Simulation summary

amorphous Ga-Zn oxide (Ga:Zn = 1:2), Zn atom (bonded to 4 O; 3.87 Å from the defect) at an O vacancy holding one H (charge -1; as H on metal; the missing O was bonded to 3 Ga; nearest metals Ga at 1.5 Å, Ga at 1.9 Å, Ga at 2.0 Å, Zn at 2.5 Å and Zn at 3.4 Å) | HSE06 on r2SCAN geometries (remark: such values missed their lab check; a learned potential made the glass; it may ionize in a larger cell; metals trap two of the electrons, and in HSE06 such forms are almost never as stable as charge +1) | quadrupole coupling C_Q of ⁶⁷Zn: -13.5 MHz
amorphous Ga-Zn oxide (Ga:Zn = 2:1), Zn atom (bonded to 4 O at 1.94 to 2.01 Å), defect-free, quenched sample 4 | r2SCAN with semicore states (remark: such values missed their lab check; a learned potential made the glass) | quadrupole coupling C_Q of ⁶⁷Zn: 9.4 MHz
amorphous oxide with a metal composition of In:Ga:Zn = 1:1:4, Zn atom (bonded to 4 O; 2.60 Å from the defect) at interstitial H (charge -1; as a hydroxyl; nearest metals Ga at 2.5 Å, Zn at 2.6 Å, Zn at 2.6 Å, Zn at 2.9 Å and Ga at 2.9 Å) | LAK on r2SCAN geometries (remark: such values missed their lab check; a learned potential made the glass; it may ionize in a larger cell; metals trap two of the electrons, and in HSE06 such forms are almost never as stable as charge +1) | quadrupole coupling C_Q of ⁶⁷Zn: 27.2 MHz
InGaZnO4 (amorphous), Zn atom (bonded to 4 O; to 5 O without the defect; 2.36 Å from the defect) at an O vacancy (charge +2; the missing O was bonded to 1 In and 2 Zn; nearest metals Zn at 2.0 Å, In at 2.2 Å, Zn at 2.4 Å, Ga at 2.7 Å and Ga at 2.7 Å) | HSE06 on r2SCAN geometries (remark: such values missed their lab check; a learned potential made the glass) | quadrupole coupling C_Q of ⁶⁷Zn: -14.1 MHz
amorphous GaZnO_x (Ga/Zn = 5/1), Zn atom (neighbours O at 1.95, 1.96 and 1.97 Å; H at 1.70 Å; nearest metal Ga at 2.96 Å; 1.7 Å from the defect) at interstitial H (charge -1; as H on metal; nearest metals Zn at 1.7 Å, Ga at 1.7 Å, Ga at 2.6 Å, Ga at 2.6 Å and Ga at 3.3 Å) | LAK on r2SCAN geometries (remark: such values missed their lab check; a learned potential made the glass; usually not the lowest form at this charge) | quadrupole coupling C_Q of ⁶⁷Zn: 26.0 MHz | field-gradient asymmetry η: 0.37
amorphous InZnO_x (In/Zn = 1/2), Zn atom (bonded to 4 O at 1.89 to 2.05 Å), pristine, quenched model 5 | LAK on r2SCAN geometries (remark: such values missed their lab check; a learned potential made the glass) | quadrupole coupling C_Q of ⁶⁷Zn: -22.2 MHz
amorphous oxide with a metal composition of In:Ga:Zn = 1:3:6, Zn atom (bonded to 4 O; to 5 O without the defect; 3.08 Å from the defect) at an O vacancy holding one H (charge -1; as H on metal; the missing O was bonded to 1 Ga and 3 Zn; nearest metals Zn at 1.7 Å, Ga at 1.8 Å, Zn at 2.1 Å, Zn at 2.1 Å and Ga at 3.4 Å) | LAK on r2SCAN geometries (remark: such values missed their lab check; a learned potential made the glass; it may ionize in a larger cell; metals trap two of the electrons, and in HSE06 such forms are almost never as stable as charge +1) | quadrupole coupling C_Q of ⁶⁷Zn: 22.5 MHz
amorphous GaZnO_x (Ga/Zn = 1/1), Zn atom (bonded to 4 O; 3.87 Å from the defect) at an O vacancy (charge 0; the missing O was bonded to 1 Ga and 3 Zn; nearest metals Zn at 1.5 Å, Zn at 1.6 Å, Zn at 1.9 Å, Ga at 1.9 Å and Zn at 3.7 Å) | LAK on r2SCAN geometries (remark: such values missed their lab check; a learned potential made the glass) | quadrupole coupling C_Q of ⁶⁷Zn: -12.7 MHz
amorphous In-Zn oxide (In:Zn = 2:1), Zn atom (bonded to 5 O at 1.94 to 2.16 Å), defect-free, quenched sample 3 | LAK on r2SCAN geometries (remark: such values missed their lab check; a learned potential made the glass) | quadrupole coupling C_Q of ⁶⁷Zn: -18.1 MHz
amorphous In-Zn oxide (In:Zn = 1:5), Zn atom (bonded to 4 O; 3.41 Å from the defect) at an O vacancy with one H 2.6 Å away (charge +1; as H on metal; the missing O was bonded to 1 In and 3 Zn; the metals nearest to the vacant site are Zn at 2.4 Å, Zn at 2.6 Å, Zn at 2.7 Å, In at 2.9 Å and Zn at 3.1 Å) | LAK on r2SCAN geometries (remark: such values missed their lab check; a learned potential made the glass; includes a lasting rearrangement of the glass; the sign means little, as η is near 1) | quadrupole coupling C_Q of ⁶⁷Zn: 16.6 MHz
amorphous oxide with a metal composition of In:Ga:Zn = 2:1:3, Zn atom (bonded to 5 O; 3.43 Å from the defect) at an O vacancy holding one H (charge +1; as H on metal; the missing O was bonded to 1 In, 1 Ga and 2 Zn; nearest metals Zn at 1.8 Å, Zn at 1.9 Å, In at 2.2 Å, Ga at 2.3 Å and Zn at 3.4 Å) | HSE06 on r2SCAN geometries (remark: such values missed their lab check; a learned potential made the glass) | quadrupole coupling C_Q of ⁶⁷Zn: 25.9 MHz
amorphous InZnO_x (In/Zn = 1/3), Zn atom (bonded to 4 O; 2.97 Å from the defect) at an O vacancy holding one H (charge -1; as H on metal; the missing O was bonded to 3 In and 1 Zn; nearest metals In at 1.6 Å, In at 2.0 Å, Zn at 2.3 Å, In at 2.7 Å and In at 3.6 Å) | LAK on r2SCAN geometries (remark: such values missed their lab check; a learned potential made the glass; it may ionize in a larger cell; metals trap two of the electrons, and in HSE06 such forms are almost never as stable as charge +1) | quadrupole coupling C_Q of ⁶⁷Zn: 18.8 MHz
amorphous InZnO_x (In/Zn = 5/1), Zn atom (bonded to 4 O; 3.80 Å from the defect) at an O vacancy holding one H (charge +1; as H on metal; the missing O was bonded to 3 In; nearest metals In at 1.9 Å, In at 2.0 Å, In at 2.1 Å, Zn at 3.5 Å and In at 3.5 Å) | LAK on r2SCAN geometries (remark: such values missed their lab check; a learned potential made the glass) | quadrupole coupling C_Q of ⁶⁷Zn: 15.1 MHz
amorphous Ga-Zn oxide (Ga:Zn = 1:5), Zn atom (bonded to 4 O; 2.37 Å from the defect) at interstitial H (charge -1; as H on metal; nearest metals Zn at 1.7 Å, Zn at 2.0 Å, Zn at 2.4 Å, Zn at 2.5 Å and Zn at 2.9 Å) | HSE06 on r2SCAN geometries (remark: such values missed their lab check; a learned potential made the glass; usually not the lowest form at this charge; the sign means little, as η is near 1) | quadrupole coupling C_Q of ⁶⁷Zn: -23.1 MHz
amorphous oxide with a metal composition of In:Ga:Zn = 1:3:2, Zn atom (bonded to 4 O; 3.30 Å from the defect) at an O vacancy (charge +2; the missing O was bonded to 1 In and 2 Ga; nearest metals In at 2.2 Å, Ga at 2.4 Å, Ga at 2.8 Å, Ga at 2.9 Å and Zn at 3.0 Å) | DFT (r2SCAN) (remark: such values missed their lab check; a learned potential made the glass) | quadrupole coupling C_Q of ⁶⁷Zn: 26.7 MHz | field-gradient asymmetry η: 0.66
amorphous oxide with a metal composition of In:Ga:Zn = 2:1:2, Zn atom (bonded to 4 O; 3.26 Å from the defect) at interstitial H (charge -1; as H on metal; nearest metals In at 1.8 Å, In at 2.0 Å, Zn at 2.4 Å, Zn at 2.7 Å and In at 3.2 Å) | DFT (r2SCAN) (remark: such values missed their lab check; a learned potential made the glass; usually not the lowest form at this charge) | quadrupole coupling C_Q of ⁶⁷Zn: -9.9 MHz | field-gradient asymmetry η: 0.89
amorphous oxide with a metal composition of In:Ga:Zn = 1:4:1, Zn atom (bonded to 4 O at 1.92 to 2.00 Å), pristine, quenched model 5 | LAK on r2SCAN geometries (remark: such values missed their lab check; a learned potential made the glass) | quadrupole coupling C_Q of ⁶⁷Zn: 12.9 MHz
amorphous In-Ga-Zn oxide (In:Ga:Zn = 3:2:1), Zn atom (bonded to 4 O and 1 H; to 4 O without the defect; 1.83 Å from the defect) at an O vacancy holding one H (charge -1; as H on metal; the missing O was bonded to 1 In, 1 Ga and 1 Zn; nearest metals Zn at 1.9 Å, Ga at 1.9 Å, In at 2.2 Å, Ga at 3.2 Å and In at 3.7 Å) | LAK on r2SCAN geometries (remark: such values missed their lab check; a learned potential made the glass; metals trap two of the electrons, and in HSE06 such forms are almost never as stable as charge +1) | quadrupole coupling C_Q of ⁶⁷Zn: -13.2 MHz
amorphous oxide with a metal composition of In:Ga:Zn = 1:1:2, Zn atom (bonded to 4 O; 2.41 Å from the defect) at interstitial H (charge -1; as a hydroxyl; nearest metals Zn at 2.4 Å, Zn at 2.5 Å, Zn at 2.6 Å, Zn at 2.7 Å and In at 2.8 Å) | DFT (r2SCAN) (remark: such values missed their lab check; a learned potential made the glass; it may ionize in a larger cell; metals trap two of the electrons, and in HSE06 such forms are almost never as stable as charge +1) | quadrupole coupling C_Q of ⁶⁷Zn: -30.8 MHz | field-gradient asymmetry η: 0.32
amorphous In-Zn oxide (In:Zn = 1:1), Zn atom (bonded to 4 O; 3.92 Å from the defect) at interstitial H (charge -1; as a hydroxyl; nearest metals In at 2.5 Å, In at 2.7 Å, In at 2.8 Å, In at 2.8 Å and In at 3.1 Å) | HSE06 on r2SCAN geometries (remark: such values missed their lab check; a learned potential made the glass; it may ionize in a larger cell; metals trap two of the electrons, and in HSE06 such forms are almost never as stable as charge +1) | quadrupole coupling C_Q of ⁶⁷Zn: 11.9 MHz
amorphous oxide with a metal composition of In:Ga:Zn = 4:1:1, Zn atom (bonded to 4 O at 1.90 to 2.05 Å), pristine, quenched model 6 | LAK on r2SCAN geometries (remark: such values missed their lab check; a learned potential made the glass) | quadrupole coupling C_Q of ⁶⁷Zn: -14.8 MHz